| compound | system | functional | remark | result |
|---|---|---|---|---|
| B at the coincidence interface of Cu(111) with β-Si3N4(0001) | one solute atom per 0.50 nm², matched at 9:1 surface cells, rotated by 0°, Si3N4 strained by -0.3% and -0.3% | RPBE | the same calculation in r2SCAN missed its lab check; an idealized interface, with no sites tried inside the Si3N4; the fracture surfaces are metastable; the conductor would break within itself first; holds only for this coverage, as the guest rebuilds the face; includes a transfer of charge that parted faces wouldn't have | Rice-Wang change in the work of separation per solute atom (negative if embrittling) (solute on the Si3N4 fracture surface) -1.79 eV |
| V at the bcc Mo Σ9 (114)[1-10] symmetric tilt GB | one segregated atom for every 0.84 nm² of boundary | RPBE | only its sign in r2SCAN was checked against measurements | Rice-Wang change in the work of separation per solute atom (negative if embrittling) (solute at its most stable site on either fracture surface) 0.07 eV |
| Si substituting for Al at the coincidence interface of NiAl(110) with N-terminated wurtzite AlN(000-1) | one impurity atom per 0.93 nm², near-coincidence match of 8:11 surface cells, in-plane rotation 12.4°, misfit accommodated by straining AlN 3.7% and -2.7% | RPBE | the same calculation in r2SCAN missed its lab check; an idealized interface, with no sites tried inside the AlN; the conductor would break within itself first | Rice-Wang change in the work of separation per solute atom (negative if embrittling) (solute on the NiAl fracture surface) -0.13 eV |
| interfacial W at coincident Rh(111)/w-AlN(000-1) (N-terminated) | one impurity atom per 0.75 nm², near-coincidence match of 4:3 surface cells, in-plane rotation 30°, misfit accommodated by straining AlN -0.1% and -0.1% | DFT-PBEsol | the same calculation in r2SCAN missed its lab check; an idealized interface, with no sites tried inside the AlN | Rice-Wang change in the work of separation per solute atom (negative if embrittling) (solute on the Rh fracture surface) -0.08 eV |